Simulation summary

r2SCAN+rVV10 run on BCl₃ on hydroxylated α-cristobalite SiO₂(101) with 4.9 Q3 silanols per nm², molecular adsorption, coverage 0.61 nm⁻² (remark: this method missed its lab check) finished: adsorption energy, defined as E(adsorbate/surface) − E(surface) − E(free adsorbate) = -0.68 eV